a search for hops corrected in HSE06 (with a learned potential, which alone relaxed some or all structures) predicts that indium gallium nitride (InGa2N3) [Cmc21] has a migration barrier for interstitial Cu along the easiest path, by HSE06 of 0.938 eV.

HSE06 (on a learned potential's structures, which DFT didn't relax again where its forces were small, with any size correction from that potential's own relaxations, and in HSE06's lattice) gives calcium tantalum oxide (Ca2Ta2O7) [Imma] a migration barrier for interstitial Cu along the easiest path, by HSE06 of 0.774 eV.

HSE06 (on a learned potential's structures, which DFT didn't relax again where its forces were small, with any size correction from that potential's own relaxations, and in HSE06's lattice) gives calcium tungsten oxide (CaWO4) [P2/c] a migration barrier for interstitial Cu along the easiest path, by HSE06 of 0.33 eV.

HSE06 (on a learned potential's structures, which DFT didn't relax again where its forces were small, with any size correction from that potential's own relaxations, and in HSE06's lattice) predicts that thoreaulite (SnTa2O6) has a migration barrier for interstitial Cu along the easiest path, by HSE06 of 0.426 eV.

a search for hops corrected in HSE06 (with a learned potential, which alone relaxed some or all structures) gives M'-LuTaO4 (ion: Cu, by: interstitial, directions: 1) a migration barrier for interstitial Cu along the easiest path, by HSE06 of 0.753 eV.

a search for hops corrected in HSE06 (with a learned potential, which alone relaxed some or all structures) predicts that BiInTeO6 [P-31c] (remark: here with no correction for the supercell's size) has a migration barrier for interstitial Cu along the easiest path, by HSE06 of 0.153 eV.

a search for hops corrected in HSE06 (with a learned potential, which alone relaxed some or all structures) gives HfSi2O6 [C2/c] a migration barrier for interstitial Cu along the easiest path, by HSE06 of 0.516 eV.

HSE06 (on a learned potential's structures, which DFT didn't relax again where its forces were small, with any size correction from that potential's own relaxations, and in HSE06's lattice) gives Fe2B2O5 [P-1] a migration barrier for interstitial Cu along the easiest path, by HSE06 of 0.155 eV.

a search for hops corrected in HSE06 (with a learned potential, which alone relaxed some or all structures) predicts that orthorhombic perovskite SrZrO3 [Pnma] (remark: here with no correction for the supercell's size) has a migration barrier for interstitial Cu along the easiest path, by HSE06 of 0.8 eV.

a search for hops corrected in HSE06 (with a learned potential, which alone relaxed some or all structures) gives GdWO4Cl [C2/m] a migration barrier for interstitial Cu along the easiest path, by HSE06 of 0.692 eV.

HSE06 (on a learned potential's structures, which DFT didn't relax again where its forces were small, with any size correction from that potential's own relaxations, and in HSE06's lattice) gives GaOF [Pnma] (ion: Cu, by: interstitial, directions: 1) a migration barrier for interstitial Cu along the easiest path, by HSE06 of 0.12 eV.

a search for hops corrected in HSE06 (with a learned potential, which alone relaxed some or all structures) predicts that tetragonal PbTiO3 [P4mm] has a migration barrier for interstitial Cu along the easiest path, by HSE06 of 0.729 eV.

HSE06 (on a learned potential's structures, which DFT didn't relax again where its forces were small, with any size correction from that potential's own relaxations, and in HSE06's lattice) gives M'-YTaO4 [P2/c] a migration barrier for interstitial Cu along the easiest path, by HSE06 of 0.595 eV.

a search for hops corrected in HSE06 (with a learned potential, which alone relaxed some or all structures) predicts that Ruddlesden–Popper Sr3Ti2O7 [I4/mmm] has a migration barrier for interstitial Cu along the easiest path, by HSE06 of 0.207 eV.

a search for hops corrected in HSE06 (with a learned potential, which alone relaxed some or all structures) predicts that ordered Sn0.5Ge0.5O2 [Cmmm] (remark: here with no correction for the supercell's size) has a migration barrier for interstitial Cu along the easiest path, by HSE06 of 0.081 eV.

a search for hops corrected in HSE06 (with a learned potential, which alone relaxed some or all structures) gives beta-NaVO3 [Pnma] a migration barrier for interstitial Cu along the easiest path, by HSE06 of 0.09 eV.

HSE06 (on a learned potential's structures, which DFT didn't relax again where its forces were small, with any size correction from that potential's own relaxations, and in HSE06's lattice) gives BeAl2SiN4 [Pc] (ion: Cu, by: interstitial, directions: 1) a migration barrier for interstitial Cu along the easiest path, by HSE06 of 0.632 eV.

HSE06 (on a learned potential's structures, which DFT didn't relax again where its forces were small, with any size correction from that potential's own relaxations, and in HSE06's lattice) predicts that gadolinium hafnium oxide (Gd2HfO5) [Cmcm] has a migration barrier for interstitial Cu along the easiest path, by HSE06 of 1.399 eV.

a search for hops corrected in HSE06 (with a learned potential, which alone relaxed some or all structures) gives Ba3GeO5 [I4/mcm] (ion: Cu, by: interstitial, directions: 1) (remark: here with no correction for the supercell's size) a migration barrier for interstitial Cu along the easiest path, by HSE06 of 0.536 eV.

a search for hops corrected in HSE06 (with a learned potential, which alone relaxed some or all structures) predicts that Ruddlesden–Popper Ba3Sn2O7 (ion: Cu, by: interstitial, directions: 1) (remark: here with no correction for the supercell's size) has a migration barrier for interstitial Cu along the easiest path, by HSE06 of 0.398 eV.

HSE06 (on a learned potential's structures, which DFT didn't relax again where its forces were small, with any size correction from that potential's own relaxations, and in HSE06's lattice) predicts that zirconium tin oxide (ZrSnO4) [Cmmm] has a migration barrier for interstitial Cu along the easiest path, by HSE06 of 0.14 eV.

HSE06 (on a learned potential's structures, which DFT didn't relax again where its forces were small, with any size correction from that potential's own relaxations, and in HSE06's lattice) gives V2SiO5 [P-1] (ion: Cu, by: interstitial, directions: 1) a migration barrier for interstitial Cu along the easiest path, by HSE06 of 1.124 eV.

a search for hops corrected in HSE06 (with a learned potential, which alone relaxed some or all structures) gives scheelite-type SrMoO4 [I41/a] a migration barrier for interstitial Cu along the easiest path, by HSE06 of 0.958 eV.

a search for hops corrected in HSE06 (with a learned potential, which alone relaxed some or all structures) predicts that TiV2O7 [Pa-3] has a migration barrier for interstitial Cu along the easiest path, by HSE06 of 0.335 eV.